DFT results

| formula | space group | case | functional | remark | result |
|---|---|---|---|---|---|
| Si(111), each top Si atom capped by one H, after adsorption of 1.7 HCl nm⁻² | - | 1.15 nm² cell | r2SCAN+rVV10 | a rebuilt layer, which a real surface needn't reach; this method missed its lab check on level shifts | valence band maximum of the slab relative to vacuum -5.41 eV; slab E$_{C}$ relative to the vacuum level -4.07 eV |
| α-cristobalite SiO$_{2}$(101) surface with a coverage of 4.9 F/nm² | - | etch step (*O)2SiF2 + CF2(g) → (*O)SiF2-CF2-*O (CF2 inserting into the Si-O back bond; once the site has reacted with 1 HF), 1.63 nm² cell | r2SCAN+rVV10 | - | change Δp in the outward component of the cell's electric dipole moment from the starting surface to the final state with products adsorbed -0.04 e Å |
| IGZO | P2/m | substitutional sulfur on the oxygen site (S$_{O}$), with its cations ordered, on the O site with 1 Ga + 3 In neighbours at a mean 2.15 Å, net spin 1 μB at charge +5 and 0 μB at charge +4, in a metastable form at charge +4 | DD-r2SCAN | it has rearranged away from the named sites; one charge is never the lowest (negative U); an unsure charge correction; such values missed their lab check | PL band width W(0 K) for electron capture by the +5 state 0.66 eV |
| a-SiBCN (8 at.% H, Si$_{28}$B$_{24}$N$_{54}$C$_{8}$H$_{10}$ supercell) | - | reaction Si-C + HF → Si-F + H-C of one molecule with one Si-C bond, at one 1.77 Å bond picked for a low product, with the attacked Si bonded to 2 N and 1 C, and the leaving C to 1 B and 2 Si at angles of 110° and 117° to the bond | rev-vdW-DF2 on r2SCAN+rVV10 geometries | the same calculation in r2SCAN+rVV10 missed its lab check on reaction energies; the glass is a bond-switching model; other bonds change too; this glass's gap and easiest reactions may be those of defects; the molecule splits at another bond first; the attacked bond doesn't fully break | ΔE$_{r}$ with respect to the isolated gas molecule and the empty glass host (exothermic if < 0) -3.35 eV |
| amorphous Ru60W15N25 | - | melt-quenched, atoms at rest | PBEsol + Kubo-Greenwood | the same calculation in r2SCAN missed its lab check on glasses; a learned potential made the glass | residual electrical resistivity 138 micro-ohm cm |
| HfZrO4 | Cmmm | Ta on Hf's site | HSE06 hybrid DFT | spin-orbit coupling matters here, and is left out; less sure for a partly filled d or f shell; the host's gap may be too narrow; this method missed its lab check | trap level E$_{t}$ − E$_{v}$ (0/+1) 4.52 eV; trap depth E$_{c}$ − E$_{t}$ (0/+1) 0.79 eV |
| RuO4 adsorbed on Si0.5Ge0.5(100)-(2×1), with one H on each dimer atom | - | coverage 0.82 per nm², intact | r2SCAN+rVV10 | not checked against measurements; the gap nearly closes, so it's sensitive to the cell and method; one random arrangement of the alloy; at best metastable, as a reacted form is lower in r2SCAN+rVV10; a bond of the surface opens | adsorbate binding energy E$_{b}$ (more negative = stronger binding) -3.27 eV |
| OSG network (SiCOH) of composition Si$_{27}$C$_{18}$O$_{45}$H$_{54}$ with 1.5 silicon atoms per CH3 group | - | reaction Si-CH3 + HF → Si-F + CH4 of one molecule with one Si-CH3 bond, at one 1.84 Å bond picked for a low product, with the attacked Si bonded to 3 O and 1 C, and the leaving C to 3 H and 1 Si at angles of 107°, 112° and 113° to the bond | rev-vdW-DF2 on r2SCAN+rVV10 geometries | not checked against measurements; the glass is a bond-switching model | encounter complex energy relative to the infinitely separated molecule and glass -0.20 eV |
| amorphous Al2O3 between TaN(001) electrodes with 4.8 more O per nm² | - | model's 3 O atoms bonded to two Al in the amorphous Al2O3 in a stack | PBEsol on r2SCAN geometries | atoms' shifts narrowly missed their lab check; one small model of the interface; the stack has a lower, rebuilt form; the shift's zero is unsure by a few tenths of an eV | mean initial-state ΔE$_{B}$(O 1s) relative to the mean E$_{B}$ at 3–5.5 Å from the metal in amorphous Al$_{2}$O$_{3}$ -1.22 eV; min. initial-state O 1s BE shift vs. the mean BE in a-Al$_{2}$O$_{3}$, 3–5.5 Å from the metal -1.36 eV; highest O 1s binding energy shift without final-state screening, with zero at the mean line in amorphous Al$_{2}$O$_{3}$ at a distance of 3 to 5.5 Å from the metal -1.04 eV |
| bare Cu(111) surface | - | reaction [C2H5O]* + HfCp(NMe2)3 → NMe2* + [C2H5O]Hf(C5H5)(NMe2)2 (HfCp(NMe2)3 = (cyclopentadienyl)tris(dimethylamido)hafnium) at a full inhibitor layer of ethanol (bound by EtOH → C2H5O* + ½ H2; 4.7 per nm²), 1.48 nm² cell, gas at 10 Pa | transition-state theory on optB88-vdW//r2SCAN+rVV10 | not checked against measurements; an unconfirmed saddle; with estimated vibrations | common logarithm of the forward reaction rate coefficient (per second, from the adsorbed state) at 250 °C 3.2 |
| surface reaction H$_{2}$(ads) + O(ads) → OH(ads) + H(ads) on Mo(110) bearing 8.0 preadsorbed O per nm² | - | 1.12 nm² cell | harmonic transition-state theory on optB88-vdW//rev-vdW-DF2 | the same calculation in rev-vdW-DF2 missed its lab check on clean surfaces' barriers; the layer rearranges into a higher form than its reference, and a lower one may exist | log10 of the forward rate constant in site⁻¹ s⁻¹ at 200 °C and unit coverages 0.8; log10 of the forward rate constant in site⁻¹ s⁻¹ at 300 °C and unit coverages 2.4; log10 of the forward rate constant in site⁻¹ s⁻¹ at 400 °C and unit coverages 3.6; common logarithm of the rate constant of the back reaction in s⁻¹ per site, at 300 °C and unit coverages 4.4 |
| two-atom system of uncharged Ne and Tc in free space | - | lowest electronic state found, relative to the separate atoms | scalar-relativistic r2SCAN | not checked against measurements; r2SCAN's free Tc atom has a configuration that isn't the lowest in CCSD(T) | energy relative to the separated atoms at R = 1.4 Å 12.75 eV; energy relative to the separated atoms at R = 1.5 Å 8.513 eV; energy relative to the separated atoms at R = 1.6 Å 5.882 eV; energy relative to the separated atoms at R = 1.8 Å 2.645 eV; energy relative to the separated atoms at R = 2 Å 1.201 eV; energy relative to the separated atoms at R = 2.2 Å 0.571 eV |